DFT results

* Cu₂Sn₃(0001) slab (R3̄c), film 5.2 angstroms in thickness: r2SCAN surface energy σ 0.80 J m-2